First-principles data

crystal & space group & system & functional & remark & formation energy [eV] \\
\hline
Al$_{4}$As$_{5}$In$_{3}$Sb$_{2}$ & Cm, monoclinic & neutral antimony antisite on the arsenic site (SbAs) (site 4 of 5), 42-atom cell, from the pure elements & r2SCAN & - & 0.6 \\
LaNi3Cu & Imma & neutral Ni vacancy (8-fold site), 30-atom cell, from the pure elements & MACE-MPA-0 (machine-learned potential) & - & 0.7 \\
AsGdOZn & P4/nmm, tetragonal & neutral zinc-site vacancy (VZn), 32-atom cell, from the pure elements & PBEsol & doubtful & 1.1 \\
Ga$_{2}$In$_{2}$PSb$_{3}$ & P3m1, trigonal & neutral indium antisite on the antimony site (InSb) (site 3 of 3), 32-atom cell, from the pure elements & PBEsol & doubtful & 1.1 \\
Pb$_{6}$SSe$_{4}$Te & P1, triclinic & neutral sulfur antisite on the lead site (SPb) (next to 6 Se), 36-atom cell, from the pure elements & SOGGA11 & doubtful: it includes the strain energy of another functional's geometry & 3.9 \\
CdS$_{6}$Se$_{2}$Zn$_{7}$ & P1, triclinic & neutral sulfur-site vacancy (VS) (site 1 of 6), 32-atom cell, from the pure elements & HSE06 & doubtful: it includes the strain energy of another functional's geometry & 3.3 \\
SSe$_{9}$Sn$_{3}$Ta$_{2}$ & P1, triclinic & neutral selenium-site vacancy (VSe) (site 1 of 9), 30-atom cell, from the pure elements & rVV10 & - & 1.7 \\
Cs$_{2}$AgCl$_{7}$ (cesium silver chloride) & C2/m, monoclinic & neutral chlorine-site vacancy (VCl) (2-fold site), 30-atom cell, from the pure elements & PBEsol & - & 0.9 \\
AlAsIn$_{5}$Sb$_{5}$ & Cm, monoclinic & neutral antimony-site vacancy (VSb) (site 3 of 5), 36-atom cell, from the pure elements & HSE06 & doubtful: it includes the strain energy of another functional's geometry & 3.4 \\
La2ZrPd9 & P4/mmm & neutral La interstitial, 24-atom cell, from the pure elements & PBEsol & doubtful: two programs disagree under PBEsol & 5.2 \\
intermetallic TiIrCoAl & P4mm, tetragonal & neutral iridium-site vacancy (VIr), 32-atom cell, from the pure elements & PBEsol & - & 1.5 \\
intermetallic Ti$_{2}$AlSn & P4/mmm, tetragonal & neutral carbon interstitial defect ($\mathrm{C_{i}}$), 32-atom cell, from the pure elements & LDA & doubtful: it includes the strain energy of another functional's geometry & -0.8 \\